Within RPBE, Cl-doped Σ13 (431)[1̄11] symmetric tilt grain boundary in fcc Cu (0.98 nm² per solute atom) (remark: the same calculation in r2SCAN missed its lab check) is found to have a segregation energy from a substitutional site in bulk Cu (negative if bound) (most stable site) of -1.04 eV.